First-principles data

At the optB88-vdW//rev-vdW-DF2 level, the reaction CH3CH2CH2C* → CH3CH2CHC* + H* on Mo/Si-terminated tetragonal MoSi2(110) (remark: not checked against measurements) shows a reaction energy (each species adsorbed separately) of 0.41 eV.
According to rev-vdW-DF2, the band of the symmetric C-H stretch of CH3 bonded to C (one mode per cell) at the reacting site after the step O-H* + Ru(EtCp)(dmpd) → O-Ru(EtCp)* + Hdmpd (dmpd = 2,4-dimethylpentadienyl) on hydroxylated m-HfO2(-111) (2.3 terminal OH and 2.3 μ-OH per nm²) (cell covering 1.3 square nanometres) (remark: the product may have lower forms) has a mean length of the stretching bonds of 1.103 Å.